Computed values

Cu(NH<sub>2</sub>)<sub>2</sub> (space group No. 12) / HSE06 / calculated bandgap energy 2.90 eV
MoB<sub>2</sub> (molybdenum diboride) (space group No. 194) / r2SCAN / calculated bandgap energy 0.00 eV; vs measured: MoB2 (phase not stated): band gap 0 eV (a metal, no gap)
BaSrF<sub>4</sub> (space group No. 141) / HSE06 / calculated bandgap energy 8.76 eV
N-phase sodium niobate / QSGW / calculated bandgap energy 5.77 eV; vs measured: NaNbO3 (orthorhombic perovskite, Pbcm): band gap 3.45 eV
elpasolite BiNaCs2F6 / HSE06 / calculated bandgap energy 6.46 eV
ZrO(SeO<sub>3</sub>) (space group No. 19) / HSE06 / calculated bandgap energy 5.23 eV
CdGa<sub>18</sub>P<sub>18</sub>S (space group No. 146) / r2SCANh / calculated bandgap energy 2.36 eV
defect chalcopyrite CdAl2S4 (space group I-4) / DD-r2SCANH with spin-orbit coupling / calculated bandgap energy 4.80 eV; vs measured: band gap 4.2 eV (tetragonal, approximate)
Sn<sub>4</sub>GeSi<sub>3</sub> (space group No. 215) / HSE06 / calculated bandgap energy 0.62 eV
orthorhombic Cs3InBiAs (space group Ima2) / r2SCAN+rVV10 / calculated bandgap energy 0.62 eV
Rb<sub>3</sub>ReO<sub>5</sub> (space group No. 4) / r2SCAN0 / calculated bandgap energy 5.39 eV
KYSnS<sub>4</sub> (space group No. 4) / HSEsol / calculated bandgap energy 3.32 eV